* PtPdZrHfSi₂ (Pmc2₁), -0.8% (010) biaxial strain: DFT-PBEsol lattice parameter along the a axis 3.835 angstrom, length of lattice vector b 7.577 angstrom, cell length c 6.499 angstrom, crystallographic density D_x 11.03 g/cm3, average nearest-neighbour interatomic distance 2.545 angstrom, minimum first-shell distance around Pd 2.448 angstrom
* ordered Si₃.₅Ge₁.₅C₂ (Cm), -1.5% axial strain in the [001] direction: DFT-PBE lattice parameter along the a axis 25.25 angstrom, length of lattice vector b 3.378 angstrom, cell length c 4.802 angstrom, crystallographic density D_x 3.817 g/cm3, average nearest-neighbour interatomic distance 2.015 angstrom, minimum first-shell distance around Si 1.904 angstrom
* Ga₃CoGd₈ (P6₃mc): PBE+U lattice parameter along the a axis 10.17 angstrom, cell length c 7.087 angstrom
* AgInBr₂ (R3m), at 1 GPa: DFT-PBEsol lattice parameter along the a axis 4.191 angstrom, cell length c 26.04 angstrom, crystallographic density D_x 4.809 g/cm3, average nearest-neighbour interatomic distance 2.720 angstrom, minimum first-shell distance around Ag 2.622 angstrom, longest Ag bond length in the first coordination shell 2.623 angstrom
* ordered Sn₀.₂₅Si₀.₂₅Ge₀.₅ (I-42d), -3% (001) biaxial strain: DFT-PBEsol lattice parameter along the a axis 5.649 angstrom, cell length c 11.85 angstrom, crystallographic density D_x 5.133 g/cm3, average nearest-neighbour interatomic distance 2.436 angstrom, minimum first-shell distance around Sn 2.602 angstrom, longest Sn bond length in the first coordination shell 2.602 angstrom
* 8H-zinc sulphide, -0.75% axial strain in the [0001] direction: DFT-PBE lattice parameter along the a axis 3.853 angstrom, cell length c 24.96 angstrom, crystallographic density D_x 4.035 g/cm3, average nearest-neighbour interatomic distance 2.349 angstrom, minimum first-shell distance around S 2.348 angstrom, longest S bond length in the first coordination shell 2.355 angstrom [measured: unstrained ZnS (8H, P63mc): a = 3.82, c = 24.96 Å; unstrained ZnS (phase not stated): density = 4.1 g/cm³]
* Ni₂Co₃EuP₃ (Cmcm): PBE+U lattice parameter along the a axis 3.556 angstrom, length of lattice vector b 11.65 angstrom, cell length c 11.52 angstrom
* NbTiO₄ (Pmn2₁), -2.4% (100) biaxial strain: DFT-PBEsol lattice parameter along the a axis 3.010 angstrom, length of lattice vector b 9.242 angstrom, cell length c 4.623 angstrom, crystallographic density D_x 5.288 g/cm3, average nearest-neighbour interatomic distance 1.952 angstrom, minimum first-shell distance around O 1.933 angstrom
* GeF2 (Pnma), +1.5% biaxial strain in the (001) plane: PBE+D3(BJ) lattice parameter along the a axis 8.560 angstrom, length of lattice vector b 5.418 angstrom, cell length c 4.322 angstrom, crystallographic density D_x 3.665 g/cm3, average nearest-neighbour interatomic distance 1.898 angstrom, minimum first-shell distance around Ge 1.850 angstrom [measured: unstrained GeF2 (orthorhombic, P212121): density = 3.64 g/cm³ (298 K)]
* cubic aluminium phosphide: DFT-PBEsol lattice parameter along the a axis 5.471 angstrom, crystallographic density D_x 2.350 g/cm3, average nearest-neighbour interatomic distance 2.369 angstrom [measured: a = 5.451 Å (sphalerite, 298 K), density = 2.4 g/cm³ (cubic, 300 K)]
* GeBi₂Te₄, two-dimensional (2D) nanosheet: DFT-PBEsol lattice parameter along the a axis 4.294 angstrom, average nearest-neighbour interatomic distance 3.006 angstrom, thickness t measured between outermost atomic centres 10.94 angstrom
* AlScLu₂O₆ (I4/m), at 4 GPa: DFT-r2SCAN lattice parameter along the a axis 5.325 angstrom, cell length c 7.578 angstrom, crystallographic density D_x 8.003 g/cm3, average nearest-neighbour interatomic distance 1.956 angstrom
* Ni₃MgO₄ (R-3m), +1.2% (11-20) biaxial strain: DFT-PBEsol lattice parameter along the a axis 5.891 angstrom, cell length c 7.231 angstrom, crystallographic density D_x 6.129 g/cm3, average nearest-neighbour interatomic distance 2.069 angstrom, minimum first-shell distance around Mg 2.069 angstrom, longest Mg bond length in the first coordination shell 2.092 angstrom
* BiAsPI (P3m1), at 2 GPa: DFT-PBEsol lattice parameter along the a axis 3.789 angstrom, cell length c 24.24 angstrom, crystallographic density D_x 7.304 g/cm3, average nearest-neighbour interatomic distance 2.799 angstrom, minimum first-shell distance around I 3.125 angstrom, longest I bond length in the first coordination shell 3.789 angstrom
* Al₃Cu₃Ag₂ (C2/m), at 2 GPa: DFT-r2SCAN lattice parameter along the a axis 9.334 angstrom, length of lattice vector b 4.484 angstrom, cell length c 5.659 angstrom, crystallographic density D_x 7.214 g/cm3, average nearest-neighbour interatomic distance 2.537 angstrom, minimum first-shell distance around Cu 2.491 angstrom
* SnZrSr₂O₆ (Pmm2): DFT-PBEsol lattice parameter along the a axis 4.107 angstrom, length of lattice vector b 8.155 angstrom, cell length c 4.117 angstrom, crystallographic density D_x 5.795 g/cm3, average nearest-neighbour interatomic distance 2.186 angstrom, minimum nearest-neighbour distance for Sn 2.018 angstrom
* VCrS₄ (P2/m): PBE+D3(BJ) lattice parameter along the a axis 5.446 angstrom, length of lattice vector b 3.147 angstrom, cell length c 5.626 angstrom, crystallographic density D_x 3.981 g/cm3, average nearest-neighbour interatomic distance 2.319 angstrom, lattice angle β of the conventional cell 90.08 degrees
* TaVNbCN2 (Amm2), -1.5% biaxial strain in the (010) plane: DFT-r2SCAN lattice parameter along the a axis 5.564 angstrom, length of lattice vector b 9.121 angstrom, cell length c 5.039 angstrom, crystallographic density D_x 9.474 g/cm3, average nearest-neighbour interatomic distance 2.062 angstrom, minimum first-shell distance around Ta 2.134 angstrom
* AlInCu₂O₄ (Imm2): DFT-PBE lattice parameter along the a axis 3.101 angstrom, length of lattice vector b 23.02 angstrom, cell length c 5.483 angstrom, crystallographic density D_x 5.651 g/cm3, average nearest-neighbour interatomic distance 1.910 angstrom, minimum first-shell distance around Al 1.919 angstrom
* Li2ZnTiH8 (P-1), -3% uniaxial strain along [001]: DFT-PBEsol lattice parameter along the a axis 5.295 angstrom, length of lattice vector b 5.735 angstrom, cell length c 7.027 angstrom, crystallographic density D_x 2.335 g/cm3, average nearest-neighbour interatomic distance 1.753 angstrom, minimum first-shell distance around H 1.585 angstrom
* V-phase Ni₄Ti₄Si₇: DFT-PBE lattice parameter along the a axis 12.57 angstrom, cell length c 4.949 angstrom [measured: a = 12.575, c = 4.945 Å (Co4Zr4Ge7 type)]
* GaBP₂ (P3m1), +1.6% (0001) biaxial strain: DFT-PBEsol lattice parameter along the a axis 3.544 angstrom, cell length c 5.883 angstrom, crystallographic density D_x 3.697 g/cm3, average nearest-neighbour interatomic distance 2.087 angstrom, minimum first-shell distance around P 1.977 angstrom, longest P bond length in the first coordination shell 2.337 angstrom
* 1T-TiSe2 (P-3m1), -3.6% biaxial strain in the (0001) plane: PBE+D3(BJ) lattice parameter along the a axis 3.357 angstrom, cell length c 5.995 angstrom, crystallographic density D_x 5.843 g/cm3, average nearest-neighbour interatomic distance 2.519 angstrom, minimum first-shell distance around Ti 2.519 angstrom, longest Ti bond length in the first coordination shell 2.519 angstrom [measured: unstrained TiSe2 (CdI2 type (C6), P-3m1): a = 3.54, c = 5.99 Å; unstrained TiSe2 (hexagonal, P-3m1): density = 5.26 g/cm³]
* MoWS₃Se, two-dimensional (2D) nanosheet: DFT-r2SCAN lattice parameter along the a axis 3.218 angstrom, length of lattice vector b 5.567 angstrom, average nearest-neighbour interatomic distance 2.423 angstrom, thickness t measured between outermost atomic centres 3.263 angstrom, minimum first-shell distance around Mo 2.406 angstrom, longest Mo bond length in the first coordination shell 2.535 angstrom